Relaxed structures from a DFT study of W on Si's site at the Si core of the 90° Shockley partial in SiC (F-43m)

They can include metastable forms and reference structures, such as a clean host or a free molecule. Learned potentials proposed many of the starting structures, and made any amorphous part.

The defect in the dipole's cell (C288Si287W, net moment 2 μB), relaxed in r2SCAN:
576
Lattice="15.0888 -15.1411 0.0158 16.9147 15.1411 -0.0209 0 0 12.3218" pbc="T T T"
Si 17.458 -12.287 0.011
C 12.055 -10.414 0.012
Si 13.837 -9.778 0.01
C 8.443 -7.88 0.019
C 13.824 -7.882 0.008
Si 15.609 -7.255 0.006
C 15.647 -5.364 0.006
C 20.927 -5.383 0.005
Si 22.699 -4.787 0.022
Si 6.597 -4.691 0.014
Si 12.094 -4.711 0.003
Si 17.435 -4.735 0.003
C 22.753 -2.901 0.024
C 27.84 -2.916 0.007
C 6.516 -2.8 0.011
C 17.543 -2.845 0
Si 2.85 -2.199 0.005
C 2.608 -0.31 0.03
C 14.311 -0.311 -0.002
Si 0.805 0.321 0.003
Si 6.05 0.358 0.017
C 16.286 2.213 -0.004
C 27.268 2.159 0.006
Si 18.086 2.843 -0.007
Si 29.044 2.83 -0.006
Si 12.834 2.904 -0.003
C 18.156 4.734 0
C 23.55 4.683 0.029
C 12.87 4.769 0.003
Si 25.352 5.333 0.006
Si 14.632 5.38 0.001
Si 19.951 5.355 0.005
C 9.338 7.244 -0.005
C 14.634 7.257 0.005
C 19.965 7.253 0.003
Si 11.102 7.853 0.018
Si 16.397 7.888 -0.001
Si 21.754 7.888 0.008
C 11.078 9.715 0.046
C 16.355 9.774 -0.005
C 21.726 9.791 -0.001
Si 12.823 10.355 0.005
Si 18.117 10.407 -0.008
Si 14.464 12.908 -0.018
Si 10.937 0.509 0.124
Si 23.546 2.757 0.065
Si 24.521 -2.324 0.17
C 25.056 -0.5 0.606
Si 8.842 0.534 1.136
C 26.589 -0.493 1.316
C 9.454 -2.705 1.39
C 13.051 -12.935 1.547
C 14.738 -10.406 1.549
C 20.032 -10.373 1.53
Si 16.507 -9.773 1.547
C 11.131 -7.885 1.549
C 16.492 -7.886 1.545
C 21.775 -7.884 1.537
Si 12.931 -7.251 1.549
Si 18.262 -7.253 1.543
Si 23.545 -7.294 1.549
C 18.293 -5.371 1.543
C 12.968 -5.349 1.549
Si 20.068 -4.755 1.545
Si 14.775 -4.728 1.546
Si 9.367 -4.65 1.514
C 20.152 -2.87 1.539
C 3.776 -2.823 1.543
C 14.886 -2.835 1.547
Si 16.703 -2.203 1.538
Si 11.366 -2.128 1.518
C 22.174 -0.382 1.489
C 16.945 -0.317 1.525
Si 18.768 0.311 1.497
Si 30.17 0.312 1.511
C 3.26 2.225 1.533
C 13.661 2.228 1.538
C 18.965 2.199 1.527
C 8.458 2.336 1.452
Si 20.798 2.804 1.533
Si 4.985 2.897 1.516
Si 15.435 2.854 1.538
Si 10.212 2.959 1.519
C 15.499 4.74 1.541
C 20.848 4.708 1.543
C 26.244 4.668 1.54
C 10.223 4.804 1.535
Si 6.697 5.4 1.506
Si 11.993 5.386 1.543
Si 17.276 5.368 1.54
C 17.286 7.258 1.54
Si 13.746 7.875 1.546
Si 19.065 7.886 1.541
C 13.709 9.751 1.548
C 19.026 9.781 1.536
Si 15.456 10.395 1.536
Si 20.802 10.422 1.535
C 15.361 12.28 1.523
Si 17.097 12.929 1.522
C 16.882 14.821 1.518
Si 14.814 -12.296 1.55
Si 11.132 -9.803 1.553
Si 7.544 -7.229 1.56
C 23.54 -5.446 1.558
C 7.544 -5.293 1.551
Si 25.289 -4.838 1.624
Si 21.925 -2.273 1.553
Si 26.962 -2.329 1.555
Si 5.546 -2.166 1.562
C 5.327 -0.271 1.609
C 11.787 -0.28 1.577
Si 3.474 0.339 1.563
Si 13.525 0.339 1.552
Si 26.269 2.729 1.552
Si 22.655 5.328 1.568
C 11.988 7.247 1.555
C 22.665 7.251 1.551
C 25.261 -2.995 1.714
C 24.385 2.108 1.657
Si 23.921 0.233 1.869
C 9.181 -0.179 2.861
C 29.275 -0.336 3.011
Si 21.344 0.268 3.019
Si 27.4 0.265 2.964
Si 7.583 2.943 3.008
C 7.581 4.799 3.039
C 15.714 -12.927 3.089
Si 17.464 -12.289 3.092
C 12.051 -10.422 3.089
C 17.395 -10.404 3.086
Si 13.835 -9.782 3.088
Si 19.151 -9.764 3.08
C 8.442 -7.882 3.098
C 13.824 -7.886 3.087
C 19.132 -7.891 3.082
Si 15.609 -7.256 3.085
Si 20.895 -7.276 3.079
Si 10.237 -7.23 3.085
C 15.647 -5.366 3.084
C 20.903 -5.418 3.084
C 10.259 -5.298 3.075
Si 22.669 -4.847 3.091
Si 6.608 -4.672 3.096
Si 12.084 -4.698 3.088
Si 17.433 -4.736 3.083
C 22.676 -3.02 3.089
C 27.843 -2.903 3.102
C 12.173 -2.797 3.095
C 17.539 -2.848 3.08
C 6.454 -2.748 3.105
Si 2.843 -2.203 3.091
Si 14.035 -2.187 3.09
Si 19.329 -2.224 3.077
W 8.468 -2.101 3.071
C 2.617 -0.311 3.088
C 14.31 -0.304 3.11
C 19.551 -0.336 3.056
Si 0.818 0.322 3.071
Si 16.115 0.325 3.085
Si 10.921 0.388 3.081
C 16.292 2.213 3.077
C 21.661 2.156 3.096
C 27.243 2.164 3.065
C 5.83 2.335 3.065
C 11.041 2.267 3.056
Si 18.091 2.84 3.073
Si 29.032 2.82 3.061
Si 12.808 2.871 3.074
C 12.854 4.746 3.082
C 18.159 4.732 3.078
C 23.547 4.682 3.129
Si 25.353 5.329 3.087
Si 9.343 5.4 3.071
Si 14.623 5.368 3.081
Si 19.954 5.352 3.083
C 14.628 7.248 3.085
C 9.337 7.253 3.081
C 19.967 7.254 3.081
Si 11.105 7.848 3.101
Si 16.393 7.882 3.081
Si 21.757 7.89 3.087
C 11.087 9.7 3.129
C 16.351 9.769 3.077
C 21.729 9.8 3.079
Si 12.822 10.358 3.094
Si 18.113 10.403 3.075
C 18.007 12.292 3.065
Si 14.459 12.917 3.056
Si 6.024 0.475 3.209
Si 23.535 2.758 3.186
Si 24.356 -2.348 3.267
C 23.845 -0.514 3.731
Si 8.133 0.503 4.233
C 22.307 -0.503 4.404
C 26.732 -0.38 4.548
C 8.442 2.323 4.547
C 13.037 -12.938 4.623
Si 14.808 -12.301 4.628
C 14.734 -10.41 4.629
C 20.031 -10.37 4.627
Si 11.15 -9.781 4.63
Si 16.504 -9.776 4.626
C 11.141 -7.873 4.625
C 16.489 -7.889 4.626
C 21.777 -7.883 4.619
Si 18.259 -7.257 4.622
Si 23.545 -7.284 4.636
Si 7.541 -7.235 4.64
Si 12.936 -7.247 4.626
C 18.288 -5.378 4.623
C 23.542 -5.429 4.644
C 7.543 -5.305 4.636
C 12.973 -5.349 4.623
Si 20.061 -4.768 4.622
Si 9.372 -4.686 4.639
Si 14.778 -4.729 4.624
C 20.137 -2.894 4.62
C 3.756 -2.843 4.642
C 14.892 -2.839 4.624
Si 21.908 -2.33 4.611
Si 26.956 -2.272 4.632
Si 5.507 -2.166 4.645
Si 16.705 -2.204 4.621
C 16.947 -0.319 4.621
Si 3.417 0.332 4.645
Si 13.454 0.345 4.648
Si 18.748 0.314 4.603
Si 30.149 0.309 4.571
C 3.255 2.226 4.62
C 13.646 2.226 4.62
C 18.953 2.204 4.617
Si 15.43 2.849 4.617
Si 20.778 2.818 4.621
Si 26.339 2.807 4.638
Si 4.983 2.901 4.615
Si 10.201 2.906 4.595
C 15.495 4.736 4.621
C 20.84 4.718 4.628
C 26.28 4.712 4.623
C 10.217 4.771 4.607
Si 6.699 5.397 4.591
Si 11.985 5.373 4.625
Si 17.275 5.363 4.619
C 11.985 7.237 4.638
C 17.284 7.253 4.62
C 22.661 7.255 4.632
Si 13.745 7.868 4.627
Si 19.062 7.881 4.621
C 13.711 9.742 4.628
C 19.021 9.773 4.616
Si 15.455 10.396 4.616
Si 20.794 10.412 4.619
C 15.36 12.285 4.603
Si 17.098 12.93 4.604
C 16.884 14.823 4.585
Si 25.298 -4.827 4.683
C 25.276 -2.975 4.739
C 9.451 -2.764 4.714
Si 11.327 -2.144 4.661
C 5.162 -0.291 4.679
C 11.596 -0.259 4.691
C 24.558 2.142 4.741
Si 22.647 5.339 4.65
Si 24.988 0.259 4.954
C 7.832 -0.284 5.96
Si 21.517 0.259 6.048
Si 8.308 -2.137 6.134
C 19.639 -0.339 6.102
C 29.358 -0.339 6.126
Si 27.565 0.264 6.082
C 21.693 2.157 6.138
C 5.876 2.252 6.142
Si 7.59 2.933 6.098
C 7.579 4.789 6.126
Si 9.344 5.388 6.146
Si 14.464 12.908 6.144
C 15.708 -12.927 6.17
Si 17.458 -12.287 6.171
C 12.054 -10.415 6.172
C 17.395 -10.4 6.167
Si 13.837 -9.778 6.171
Si 19.149 -9.747 6.16
C 8.443 -7.884 6.181
C 13.824 -7.883 6.168
C 19.137 -7.873 6.162
Si 15.609 -7.255 6.167
Si 20.906 -7.257 6.16
Si 10.244 -7.249 6.172
C 15.647 -5.364 6.166
C 20.927 -5.383 6.165
C 10.278 -5.344 6.166
Si 22.699 -4.787 6.182
Si 6.594 -4.697 6.176
Si 12.094 -4.717 6.166
Si 17.434 -4.735 6.163
C 22.753 -2.902 6.184
C 27.84 -2.917 6.168
C 6.51 -2.806 6.173
C 12.212 -2.823 6.169
C 17.543 -2.846 6.161
Si 2.848 -2.2 6.182
Si 14.046 -2.196 6.167
Si 19.341 -2.222 6.152
C 2.61 -0.31 6.192
C 14.305 -0.313 6.165
Si 0.806 0.321 6.165
Si 16.102 0.323 6.152
Si 6.053 0.356 6.173
C 16.284 2.212 6.159
C 27.268 2.158 6.167
C 11.076 2.349 6.151
Si 18.084 2.842 6.155
Si 23.546 2.756 6.227
Si 29.043 2.83 6.155
Si 12.829 2.901 6.159
C 18.155 4.733 6.161
C 23.55 4.682 6.191
C 12.868 4.766 6.165
Si 25.352 5.33 6.167
Si 14.63 5.378 6.163
Si 19.951 5.354 6.166
C 9.338 7.242 6.157
C 14.633 7.255 6.167
C 19.964 7.252 6.164
Si 11.102 7.852 6.18
Si 16.396 7.887 6.161
Si 21.753 7.886 6.169
C 11.078 9.715 6.208
C 16.355 9.773 6.158
C 21.724 9.788 6.159
Si 12.823 10.355 6.167
Si 18.116 10.407 6.156
C 18.01 12.296 6.153
Si 24.521 -2.324 6.33
Si 10.923 0.504 6.295
C 25.056 -0.5 6.766
Si 8.821 0.508 7.325
C 26.589 -0.493 7.477
C 9.411 -2.739 7.629
C 22.174 -0.382 7.65
C 8.452 2.32 7.624
C 13.052 -12.935 7.708
Si 14.814 -12.296 7.711
C 14.738 -10.406 7.71
C 20.031 -10.37 7.689
Si 11.133 -9.806 7.716
Si 16.507 -9.773 7.707
C 11.133 -7.892 7.713
C 16.492 -7.886 7.706
C 21.775 -7.883 7.697
Si 12.931 -7.255 7.711
Si 18.262 -7.253 7.703
Si 23.545 -7.294 7.71
Si 7.544 -7.231 7.722
C 12.97 -5.353 7.711
C 18.294 -5.371 7.703
C 23.54 -5.446 7.719
C 7.548 -5.298 7.711
Si 20.068 -4.755 7.705
Si 9.367 -4.667 7.678
Si 14.776 -4.73 7.708
C 20.152 -2.87 7.7
C 3.814 -2.814 7.72
C 14.888 -2.837 7.711
Si 21.926 -2.273 7.714
Si 26.961 -2.329 7.716
Si 11.345 -2.15 7.691
Si 16.704 -2.205 7.701
Si 5.6 -2.146 7.734
C 11.762 -0.298 7.747
C 16.945 -0.318 7.687
Si 3.478 0.342 7.723
Si 13.507 0.329 7.718
Si 18.768 0.311 7.659
Si 30.17 0.312 7.672
C 3.261 2.227 7.693
C 13.652 2.221 7.7
C 18.965 2.199 7.689
Si 26.269 2.728 7.714
Si 20.798 2.804 7.694
Si 4.983 2.901 7.674
Si 10.203 2.949 7.683
Si 15.43 2.85 7.7
C 15.496 4.737 7.702
C 20.848 4.71 7.704
C 26.245 4.666 7.702
C 10.22 4.797 7.697
Si 22.655 5.329 7.729
Si 6.697 5.401 7.666
Si 11.989 5.382 7.704
Si 17.276 5.368 7.701
C 11.987 7.244 7.717
C 17.288 7.259 7.702
C 22.666 7.252 7.712
Si 13.745 7.873 7.708
Si 19.068 7.89 7.702
C 13.708 9.749 7.71
C 19.035 9.786 7.698
Si 15.456 10.395 7.698
Si 20.814 10.43 7.699
C 15.361 12.28 7.687
Si 17.097 12.93 7.688
C 16.882 14.821 7.68
Si 25.289 -4.838 7.785
C 5.335 -0.259 7.771
C 24.385 2.108 7.818
C 25.26 -2.995 7.875
Si 23.921 0.232 8.03
C 9.096 -0.275 9.053
Si 27.399 0.265 9.125
C 15.714 -12.927 9.25
C 17.395 -10.404 9.247
Si 13.835 -9.783 9.249
Si 19.15 -9.763 9.24
C 13.825 -7.888 9.249
C 19.132 -7.89 9.242
Si 15.61 -7.257 9.246
Si 20.895 -7.274 9.239
Si 10.238 -7.232 9.249
C 15.649 -5.368 9.246
C 20.903 -5.417 9.245
C 10.259 -5.305 9.238
Si 17.435 -4.737 9.244
C 22.676 -3.02 9.25
C 17.542 -2.849 9.241
Si 19.33 -2.224 9.237
Si 8.6 -2.103 9.188
C 2.62 -0.307 9.248
C 19.552 -0.336 9.216
C 29.274 -0.336 9.172
Si 0.819 0.323 9.231
Si 10.87 0.349 9.249
Si 16.113 0.324 9.245
Si 21.345 0.268 9.179
C 11.019 2.239 9.218
C 16.291 2.212 9.237
C 27.243 2.164 9.226
C 5.823 2.351 9.227
Si 18.091 2.841 9.233
Si 29.033 2.819 9.222
Si 7.579 2.949 9.171
Si 12.794 2.856 9.235
C 12.847 4.736 9.243
C 18.161 4.735 9.239
C 7.579 4.803 9.2
Si 25.353 5.329 9.249
Si 9.342 5.4 9.232
Si 14.619 5.363 9.242
Si 19.958 5.358 9.243
C 14.627 7.245 9.246
C 9.337 7.253 9.242
C 19.976 7.265 9.242
Si 16.394 7.882 9.242
Si 21.77 7.906 9.247
C 16.355 9.77 9.238
C 21.759 9.83 9.239
Si 18.118 10.406 9.236
C 18.017 12.296 9.227
Si 14.457 12.917 9.217
Si 17.465 -12.288 9.252
C 12.052 -10.423 9.252
C 8.442 -7.883 9.26
Si 22.668 -4.846 9.252
Si 12.083 -4.704 9.25
Si 6.649 -4.637 9.258
C 27.842 -2.903 9.263
C 12.17 -2.805 9.258
C 6.64 -2.669 9.256
Si 2.858 -2.199 9.251
Si 14.032 -2.191 9.251
C 14.305 -0.307 9.269
C 21.662 2.157 9.257
Si 23.535 2.758 9.347
C 23.547 4.682 9.29
Si 11.105 7.848 9.262
C 11.087 9.699 9.29
Si 12.822 10.358 9.255
Si 24.356 -2.348 9.428
Si 6.013 0.5 9.373
C 23.846 -0.514 9.892
Si 8.107 0.516 10.405
C 22.307 -0.502 10.565
C 26.732 -0.38 10.709
Si 30.149 0.309 10.731
C 8.441 2.325 10.705
C 16.884 14.824 10.744
C 13.037 -12.939 10.784
Si 14.808 -12.301 10.789
C 14.735 -10.41 10.79
C 20.03 -10.366 10.79
Si 11.151 -9.781 10.792
Si 16.505 -9.776 10.788
C 11.141 -7.873 10.787
C 16.489 -7.889 10.787
C 21.777 -7.879 10.78
Si 18.26 -7.257 10.783
Si 23.545 -7.283 10.797
Si 7.543 -7.23 10.8
Si 12.936 -7.248 10.788
C 12.974 -5.351 10.785
C 18.289 -5.378 10.785
C 23.542 -5.429 10.805
C 7.548 -5.299 10.797
Si 20.061 -4.768 10.783
Si 25.298 -4.826 10.844
Si 9.364 -4.662 10.787
Si 14.779 -4.73 10.785
C 20.138 -2.894 10.781
C 3.798 -2.832 10.786
C 14.895 -2.841 10.782
C 9.404 -2.734 10.774
Si 21.908 -2.329 10.772
Si 26.956 -2.272 10.793
Si 11.303 -2.151 10.812
Si 16.706 -2.205 10.78
Si 5.567 -2.145 10.791
C 5.161 -0.283 10.841
C 11.589 -0.267 10.848
C 16.949 -0.319 10.779
Si 3.416 0.334 10.807
Si 13.448 0.341 10.804
Si 18.749 0.315 10.762
C 3.254 2.227 10.782
C 13.643 2.223 10.779
C 18.954 2.205 10.777
Si 15.429 2.848 10.776
Si 20.779 2.82 10.782
Si 26.34 2.808 10.799
Si 4.979 2.907 10.78
Si 10.197 2.905 10.755
C 15.495 4.736 10.781
C 20.841 4.721 10.788
C 26.28 4.712 10.784
C 10.216 4.77 10.767
Si 22.648 5.342 10.811
Si 6.698 5.402 10.751
Si 11.984 5.372 10.785
Si 17.276 5.365 10.78
C 11.985 7.237 10.798
C 17.288 7.256 10.781
C 22.664 7.26 10.793
Si 13.745 7.868 10.787
Si 19.067 7.886 10.781
C 13.711 9.742 10.788
C 19.031 9.78 10.775
Si 15.456 10.396 10.776
Si 20.809 10.422 10.776
C 15.36 12.286 10.761
Si 17.098 12.931 10.761
C 25.275 -2.974 10.9
C 24.558 2.142 10.902
Si 24.988 0.259 11.115
C 7.828 -0.272 12.118
Si 8.314 -2.122 12.234
Si 21.517 0.259 12.209
Si 27.565 0.264 12.243
C 15.708 -12.927 12.331
C 17.395 -10.4 12.329
Si 19.149 -9.746 12.323
C 19.137 -7.872 12.324
Si 20.906 -7.256 12.322
Si 10.242 -7.239 12.328
C 10.273 -5.326 12.315
C 12.213 -2.819 12.317
Si 14.047 -2.195 12.321
Si 19.341 -2.222 12.313
C 19.639 -0.339 12.263
C 29.358 -0.339 12.287
Si 16.105 0.324 12.31
C 21.693 2.158 12.298
C 5.876 2.254 12.304
C 11.082 2.355 12.309
Si 7.589 2.941 12.256
C 7.578 4.795 12.284
Si 9.344 5.39 12.306
C 18.011 12.296 12.302
